{"compound": "Ca3NSb", "space_group": "Pm-3m", "method": "WC", "B0 [GPa]": 64}
{"compound": "Li2Ga2SiGe", "space_group": "P-4m2", "method": "PET-OMat-S (machine-learned potential)", "B0 [GPa]": 61}
{"compound": "Ti2SnGeO8", "space_group": "P-1", "method": "rigid-ion Morse (force field)", "B0 [GPa]": 237}
{"compound": "MgBiSbO6", "space_group": "P42nm", "method": "DFT-r2SCAN", "B0 [GPa]": 162}
{"compound": "elemental iron (Fe)", "space_group": "Fm-3m", "method": "PET-OMat-S (machine-learned potential)", "B0 [GPa]": 108, "experimental value": "Fe (Im-3m): bulk modulus 170 GPa (isothermal)"}
{"compound": "LiCaZr2Pt12", "space_group": "I4/mmm", "method": "PET-OMat-S (machine-learned potential)", "B0 [GPa]": 176}
{"compound": "SnSiO4", "space_group": "Pnc2", "method": "DFT-PBEsol", "B0 [GPa]": 215}
{"compound": "RuNiSi2", "space_group": "P21", "method": "PET-OMat-S (machine-learned potential)", "B0 [GPa]": 211}
{"compound": "MnCoFeNi5", "space_group": "P4/mmm", "method": "PET-OMat-S (machine-learned potential)", "B0 [GPa]": 141}
{"compound": "elemental selenium (Se)", "space_group": "Pm-3m", "method": "PET-OMAD-S (machine-learned potential)", "B0 [GPa]": 76, "experimental value": "Se (P3121): bulk modulus 8.3 GPa (298 K)"}
{"compound": "MgCdHf2Re4Fe4", "space_group": "P1", "method": "MACE-MPA-0 (machine-learned potential)", "B0 [GPa]": 169}
{"compound": "LiNbO3-type manganese metastannate", "method": "PET-OMat-S (machine-learned potential)", "remark": "not the ground state", "B0 [GPa]": 152, "experimental value": "MnSnO3 (perovskite, Pnma): bulk modulus 196 GPa (high-pressure phase, extrapolated to zero pressure, diamond-anvil powder XRD)"}
{"compound": "Pd2Ni3", "space_group": "Immm", "method": "MEAM (force field)", "B0 [GPa]": 186}
{"compound": "Ti2NbCo4Al5", "space_group": "Pm", "method": "SevenNet-0 (machine-learned potential)", "B0 [GPa]": 143}
{"compound": "Sc5AlN6", "space_group": "C2/m", "method": "PET-OMAD-S (machine-learned potential)", "B0 [GPa]": 205}
{"compound": "W2MoS9", "space_group": "Cmmm", "method": "PET-MAD-S 1.6 (machine-learned potential)", "B0 [GPa]": 79}